r2SCAN meta-GGA gives Y3Pd13B2 (P6/mmm) an Y 4d contribution to N(EF) in states per eV per Y atom of 0.32, a Pd 4d contribution to N(EF) in states per eV per Pd atom of 0.22 and a B 2p contribution to N(EF) in states per eV per B atom of 0.27.